Computed values

Within r²SCAN+U, with HSE06's ε∞, rhombohedral NiHf(BO₃)₂ (space group R3̄) is found to have a highest Γ-point phonon frequency including LO–TO splitting of 1396 cm-1. Within r²SCAN, with HSE06's ε∞, FeSi22O44(PO4) (space group P1) is found to have a highest Γ-point phonon frequency including LO–TO splitting of 1259 cm-1. trigonal SrIr₂O₆ (space group P3̄1m) was studied in r²SCAN, with HSE06's ε∞, where its highest Γ-point phonon frequency including LO–TO splitting equals 671 cm-1. Within r²SCAN, with HSE06's ε∞, monoclinic Gd₂MgHfO₆ (space group P2₁/c) is found to have a highest Γ-point phonon frequency including LO–TO splitting of 689 cm-1.